First-principles data

r²SCAN+rVV10 gives the etch step (*O)3SiF + H2O(g) → (*O)2SiF(OH) + *OH (H2O breaking the Si-O back bond; once the site has reacted with 1 HF) on bare α-quartz SiO2(0001), closed by siloxane bridges (1.44 nm² cell) (remark: not checked against measurements) an energy of adsorption before reaction (negative = favourable) of -0.32 eV, an E(product) − E(separated reactants) of 0.05 eV and a net energy change from non-interacting reactants to product at the preferred site among those tested of -0.03 eV. RPBE//r²SCAN+rVV10 predicts that the etch step (*O)(*Si)(*SiF)SiF + HF(g) → (*O)(*Si)SiF2 + *SiHF (HF breaking the Si-Si dimer bond; O inserted in one of its back bonds) on Si(100)-(2×1), with one F on each dimer atom (1.18 nm² cell) (remark: not checked against measurements) has an energy of adsorption before reaction (negative = favourable) of -0.02 eV.